DFT results

When Al1 La1 N4 Pr2 (Ima2, orthorhombic) is calculated with DFT-HSE06 (remark: 4f levels left out), the theoretical bandgap energy is 1.67 eV.
When CaLu3CuAu3Si4 (P63/mmc) is calculated with DFT-r2SCAN, the theoretical bandgap energy is 0.00 eV.
We ran DFT-r2SCAN on In6 Ir1 Rh1 (Cmmm, orthorhombic) and found that its theoretical bandgap energy is 0.00 eV.
When MgHf8N8Cl8 (R-3) is calculated with DFT-r2SCAN, the theoretical bandgap energy is 0.00 eV.